DFT results

| Compound | System | Method | Remark | Result |
|---|---|---|---|---|
| wurtzite ZnO alloyed with Cd at 25% of the cation sites | film orientation (0001), -2% biaxial strain, single quasi-random Zn36Cd12O48 supercell, lowest unconstrained path located for switching 48 formula units | r2SCAN+rVV10 | not checked against measurements | polarization switching barrier 70.6 meV per formula unit |
| amorphous mixed oxide of indium, gallium and zinc in the atomic proportions 1:1:4 | H on metal at interstitial H (charge -1) | r2SCAN | such values missed their lab check, which had only other elements; a learned potential made the glass; some sites include a lasting rearrangement of the glass; most sites probably have a lower form | ²H nuclear quadrupole coupling constant C_Q (mean absolute value, 24 sites) 0.057 MHz; smallest absolute ²H quadrupole coupling constant C_Q among 24 sites 0.030 MHz; unsigned quadrupolar coupling C_Q of the ²H nucleus, greatest value among 24 sites 0.084 MHz; 1σ scatter of absolute ²H C_Q values over 24 sites 0.016 MHz; mean absolute value of C_Q(H-2) over the 4 sites bonded to 1 In plus 1 Zn 0.058 MHz; site-averaged ²H quadrupolar coupling magnitude abs(C_Q) over 9 sites bonded to 2 Zn 0.055 MHz |